Computed values

diamond cubic Si in Fd-3m, Ga on Si's site next to interstitial Cr, net spin 4 μB at charge +1 and 5 μB at charge 0 by HISS + one-dimensional multiphonon theory with HSE06 coupling (remark: the carrier changes its orbital on the way; from an extrapolated curve; other routes probably dominate; such values missed their lab check badly, and real capture can be far faster) => direct multiphonon capture cross-section at 300 K (hole capture at charge 0) 2e-18 cm²
GaN (gallium(III) nitride), Fe in an interstitial position (Fe_i), total spin moment of 4 μB in the +2 charge state and 3 μB in the +1 charge state by DD-r²SCAN + one-dimensional multiphonon theory with HSE06 coupling (remark: from an extrapolated curve; such values missed their lab check badly, and real capture can be far faster) => direct multiphonon capture cross-section at 300 K (hole capture at charge +1) 2e-24 cm²
InGaZnO4 in P2/m, Ga on Zn's site next to a vacancy of In, with its cations ordered, on the In site with 6 O neighbours at a mean 2.19 Å, net spin 2 μB at charge +2 and 1 μB at charge +1 by r²SCAN + one-dimensional multiphonon theory with HSE06 coupling (remark: the same atoms are lower as another defect; one charge would lose its carrier to a band; from an extrapolated curve; other routes probably dominate; such values missed their lab check badly, and real capture can be far faster) => direct multiphonon capture cross-section at 300 K (electron capture at charge +2) 6.6e-20 cm²
rutile titania in No. 136, Ti-site Co (Co_Ti), total spin moment of 3 μB in the +2 charge state and 2 μB in the +1 charge state by HSE06 + one-dimensional multiphonon theory (remark: the same atoms are lower as another defect; one charge is never the lowest (negative U); the carrier changes its orbital on the way; depends on the cell's size; the host also self-traps holes; from an extrapolated curve; such values missed their lab check badly, and real capture can be far faster) => direct multiphonon capture cross-section at 300 K (hole capture at charge +1) 1.7e-15 cm², direct multiphonon capture cross-section at 150 K (hole capture at charge +1) 7.5e-16 cm², direct multiphonon capture cross-section at 450 K (hole capture at charge +1) 2.4e-15 cm², direct multiphonon capture coefficient at 300 K (hole capture at charge +1) 1.2e-08 cm³/s, activation energy of the capture cross-section near 300 K (hole capture at charge +1) 0.03 eV
alpha-aluminum oxide in No. 167, Ni in an interstitial position (Ni_i), total spin moment of 2 μB in the +2 charge state and 1 μB in the +1 charge state by HISS + one-dimensional multiphonon theory with HSE06 coupling (remark: from an extrapolated curve; other routes probably dominate; depends on where the coupling is taken; such values missed their lab check badly, and real capture can be far faster) => direct multiphonon capture cross-section at 300 K (electron capture at charge +2) 1.5e-21 cm²
HfZrO4 (HZO) in No. 7, O self-interstitial (O_i), spin state with total moment 0 μB for defect charge +2 and 1 μB for defect charge +1, metastable form of the defect at charge +2 by HSE06 + one-dimensional multiphonon theory (remark: one charge is never the lowest (negative U); one vibration describes it poorly; from an extrapolated curve; such values missed their lab check badly, and real capture can be far faster) => direct multiphonon capture cross-section at 300 K (electron capture at charge +2) 1.1e-14 cm², direct multiphonon capture cross-section at 150 K (electron capture at charge +2) 1.6e-14 cm², direct multiphonon capture cross-section at 450 K (electron capture at charge +2) 9.7e-15 cm², direct multiphonon capture coefficient at 300 K (electron capture at charge +2) 9.2e-08 cm³/s, activation energy of the capture cross-section near 300 K (electron capture at charge +2) -0.01 eV
β-silicon nitride in No. 176, Si-site Tc (Tc_Si), total spin moment of 0 μB in the -1 charge state and 1 μB in the -2 charge state by HISS + one-dimensional multiphonon theory with HSE06 coupling (remark: the carrier changes its orbital on the way; from an extrapolated curve; such values missed their lab check badly, and real capture can be far faster) => direct multiphonon capture cross-section at 300 K (electron capture at charge -1) 2.6e-18 cm²
beta-gallium(III) oxide, vacancy–Al defect pair (Va_O–Al_Ga), CN(O site) = 3 Ga at 1.91 Å on average, CN(Ga site) = 6 O at 2.00 Å on average, total moment 1 μ_B in the +1 charge state and 0 μ_B in the 0 charge state, using the metastable structure of the 0 charge state by HSE06 + one-dimensional multiphonon theory (remark: one charge is never the lowest (negative U); the pair isn't bound at some charges; the host also self-traps holes; such values missed their lab check badly, and real capture can be far faster) => direct multiphonon capture cross-section at 300 K (hole capture at charge 0) 2.3e-17 cm², direct multiphonon capture cross-section at 150 K (hole capture at charge 0) 7.8e-18 cm², direct multiphonon capture cross-section at 450 K (hole capture at charge 0) 5.7e-17 cm², direct multiphonon capture coefficient at 300 K (hole capture at charge 0) 1.4e-10 cm³/s, activation energy of the capture cross-section near 300 K (hole capture at charge 0) 0.05 eV
4H-silicon carbide, H–Ti defect pair (H_i–Ti_Si), at the k site of the Si sublattice, magnetization 1 μB (charge state 0) and 0 μB (charge state -1), metastable geometry in charge state 0 by r²SCAN + one-dimensional multiphonon theory with HSE06 coupling (remark: one charge is never the lowest (negative U); from an extrapolated curve; near or past the s-wave limit, so it only shows fast capture; such values missed their lab check badly, and real capture can be far faster) => direct multiphonon capture cross-section at 300 K (hole capture at charge -1) 1.1e-13 cm²
CdTe (cadmium telluride), Cd-site Ge (Ge_Cd), total spin moment of 1 μB in the +1 charge state and 0 μB in the 0 charge state by DD-r²SCAN + one-dimensional multiphonon theory with HSE06 coupling (remark: from an extrapolated curve; other routes probably dominate; such values missed their lab check badly, and real capture can be far faster) => direct multiphonon capture cross-section at 300 K (electron capture at charge +1) 7.1e-18 cm²
ZnO (zinc(II) oxide), Zn-site Ni (Ni_Zn), total spin moment of 3 μB in the +1 charge state and 2 μB in the 0 charge state by r²SCAN + one-dimensional multiphonon theory with HSE06 coupling (remark: the carrier changes its orbital on the way; such values missed their lab check badly, and real capture can be far faster) => direct multiphonon capture cross-section at 300 K (hole capture at charge 0) 5.2e-15 cm²
rhombohedral perovskite LAO, Al-site Mn (Mn_Al), total spin moment of 3 μB in the +1 charge state and 4 μB in the 0 charge state by DD-r²SCAN + one-dimensional multiphonon theory with HSE06 coupling (remark: the carrier changes its orbital on the way; from an extrapolated curve; other routes probably dominate; such values missed their lab check badly, and real capture can be far faster) => direct multiphonon capture cross-section at 300 K (electron capture at charge +1) 1.2e-22 cm²